tetragonal Ta4CN in I-4m2, No. 119 by SevenNet-l3i5 (machine-learned potential) => Hill shear modulus 77.00 GPa, Hill-averaged Young's modulus 207.8 GPa, elastic stiffness c11 385.1 GPa, elastic stiffness c12 153.4 GPa, elastic stiffness c13 166.7 GPa, elastic stiffness c33 325.6 GPa
monoclinic ZrS3 in P2_1/m, No. 11, +1% uniaxial strain along [100] by HSE06+D3 => longest Zr–X distance (X = first-shell neighbor) 2.734 Å, avg. transverse strain εT -0.093 %